Calculated properties

r2SCAN gives the barium magnesium platinum germanide Ba2MgPt3Ge4 (P-4m2, tetragonal) a n(Ge 4p) per atom summed over filled states of 3.2 and a band center ε_4p − E_F of occupied Ge states of -2.83 eV.
r2SCAN+U gives the copper cobalt oxide CuCo11O16 (P2/m, monoclinic) a heat of formation of -1.26 eV/atom.
r2SCAN gives intermetallic PdPtAl3 (P3m1, trigonal) an imaginary part of the interband dielectric function at 0.5 eV of 18, an imaginary part of the interband dielectric function at 0.75 eV of 14, an imaginary part of the interband dielectric function at 1 eV of 14, an imaginary part of the interband dielectric function at 1.25 eV of 11, an imaginary part of the interband dielectric function at 1.5 eV of 9.8 and an imaginary part of the interband dielectric function at 2 eV of 16.
HSE06 gives the sodium lead manganese chloride NaPb2MnCl8 (P2/m, monoclinic) a largest unsigned sphere-projected magnetic moment among manganese sites of 4.19 μ_B.